According to r2SCAN, the 14 non-hydroxyl O atoms (those within 4 Å of the defect) at an O vacancy holding two H (charge +2; as one H on metal and a hydroxyl; the missing O was bonded to 2 Ga and 1 Zn; nearest metals Ga at 1.7 Å, Ga at 1.9 Å, In at 4.0 Å, Ga at 4.0 Å and Zn at 4.2 Å) in amorphous InGaZnO4 of low density (5.24 g/cm³) (remark: not checked against measurements; a learned potential made the glass; without the cell's charged background, about 0.2 eV higher per unit of positive charge) has a mean initial-state O 1s binding-energy shift (relative to the same atoms without the defect) of 0.18 eV.